DFT results

Formula; Symmetry; Case; Functional; Surface energy [J m⁻²]
rhombohedral Pd-Au compound PdAu (11-20); R-3m; 8.6 Å film; PBE; 1.31